- Al6 Be2 O18 Rb1 Sc1 V2 [R-3m], compare: mixture: RPBE V_RPBE 12.33 A^3/atom, formation energy computed using the RPBE functional -2.651 eV/atom
- Bi1 O32 Sb12 Ta3 [P1]: r²SCAN calculated bandgap 1.60 eV
- As4 In4 Te5 Zn5 [Imm2]: HSE calculated minimum vertical gap between the valence and conduction bands 1.19 eV
- AuHf4Te8 [P-3m1], (01-12) surface: r²SCAN (remark: perhaps lowered by a distortion) surface energy σ 0.13 J/m^2
- Si12O23 [C2]: r²SCAN density ρ 2.64 g cm⁻³, formation energy ΔEcp relative to the most competing phases 35 meV atom⁻¹, cohesion energy 6.38 eV/atom
- Al3 Co2 O12 Si2 Y1 [I41/acd], neutral Va_{O}, under oxygen-rich conditions: r²SCAN+U energy of formation 6.11 eV
- diiron silicide [P-3m1]: r²SCAN formation enthalpy -0.21 eV/atom; vs lab value: Fe2Si (phase not stated): formation enthalpy -77.9 kJ/mol, or -0.269 eV/atom
- sodium stannate trihydrate [R-3], scheme: MBD-FI, parts: layers: HSE06+TS (on r²SCAN+rVV10's structures) (remark: unreliable with an alkali metal) HSE06+TS exfoliation energy 45.7 meV Å⁻²
- PdSbAs [P213]: r²SCAN V/N 20.6 A^3/atom
- Mo1 O5 Rb3 [I4/mcm]: r²SCAN+U formation enthalpy -1.90 eV/atom
- AgCuMgSiS4 [I-4], (110) surface, slab: large: the study of adsorption in HSE06+D4 (starting from r²SCAN's structures) HSE06-D4 adsorption energy of H2O -1.88 eV
- Bi2 O5 [C2/c], (331) surface: r²SCAN surface energy σ 0.43 J/m^2
- Mg11 S16 Sc1 Zn4 [I4/mmm]: r²SCAN net magnetic moment μ 0.00 μB per atom
- BeGa23Nb5PO48 [P1]: r²SCAN compression modulus 170 GPa
- Li4 Mo1 O5 [P-1], (11-1) surface: r²SCAN+U surface energy σ 0.65 J/m^2
- As1 B5 P4 [I-4]: r²SCAN+rVV10, harmonic lowest zone-centre optical mode frequency calculated with r2SCAN (negative if imaginary) 270 cm⁻¹, maximum Γ-point phonon frequency ω_max (r²SCAN, no non-analytic term correction) 809 cm⁻¹, ω_min at cell-doubling q-points (r2SCAN, negative if imaginary) 171 cm⁻¹, r2SCAN most negative phonon frequency (0 if no imaginary modes) 0 cm⁻¹, highest r2SCAN phonon frequency 812 cm⁻¹, average phonon frequency (r2SCAN) 530 cm⁻¹